First-principles data

crystal, symmetry, method, result
NaH₂PO₂, C2/m, r2SCAN + spin-orbit coupling, valence-band spin-splitting energy 0.00 meV; linear-in-k valence-band spin-splitting parameter 0.00 eV Å; conduction-electron spin splitting 0.00 meV; conduction band spin splitting parameter αc 0.00 eV Å
Ag₂Nb₄O₇(SeO₃)₄, P-1, r2SCAN + spin-orbit coupling, valence-band spin-splitting energy 0.00 meV; linear-in-k valence-band spin-splitting parameter 0.00 eV Å; conduction-electron spin splitting 0.00 meV; conduction band spin splitting parameter αc 0.00 eV Å
TlBS2, R-3m, r2SCAN + spin-orbit coupling, valence-band spin-splitting energy 0.00 meV; linear-in-k valence-band spin-splitting parameter 0.00 eV Å; conduction-electron spin splitting 0.00 meV; conduction band spin splitting parameter αc 0.00 eV Å
RbAlTe₂, I4/mcm, r2SCAN + spin-orbit coupling, valence-band spin-splitting energy 0.00 meV; linear-in-k valence-band spin-splitting parameter 0.00 eV Å; conduction-electron spin splitting 0.00 meV; conduction band spin splitting parameter αc 0.00 eV Å
AgBiPdS₃, P2₁2₁2₁, r2SCAN + spin-orbit coupling, valence-band spin-splitting energy 25 meV; conduction-electron spin splitting 19 meV
CaGeO₃, P-1, r2SCAN + spin-orbit coupling, valence-band spin-splitting energy 0.00 meV; linear-in-k valence-band spin-splitting parameter 0.00 eV Å; conduction-electron spin splitting 0.00 meV; conduction band spin splitting parameter αc 0.00 eV Å
KNO₃-III, -, r2SCAN + spin-orbit coupling, valence-band spin-splitting energy 0.00 meV; conduction-electron spin splitting 0.00 meV
Ba2RhO3F, P4/nmm, r2SCAN + spin-orbit coupling, valence-band spin-splitting energy 0.00 meV; linear-in-k valence-band spin-splitting parameter 0.00 eV Å; conduction-electron spin splitting 0.00 meV; conduction band spin splitting parameter αc 0.00 eV Å
SrMgSF₂, P4mm, r2SCAN + spin-orbit coupling, valence-band spin-splitting energy 0.00 meV; conduction-electron spin splitting 0.00 meV
Zn₃Al₂Te₆, R3, r2SCAN + spin-orbit coupling, valence-band spin-splitting energy 5 meV; conduction-electron spin splitting 13 meV
Ba₄OCl₆, P6₃mc, r2SCAN + spin-orbit coupling, valence-band spin-splitting energy 0.00 meV; conduction-electron spin splitting 0.00 meV
C₆O₂F₄, P2₁/c, r2SCAN + spin-orbit coupling, valence-band spin-splitting energy 0.00 meV; linear-in-k valence-band spin-splitting parameter 0.00 eV Å; conduction-electron spin splitting 0.00 meV; conduction band spin splitting parameter αc 0.00 eV Å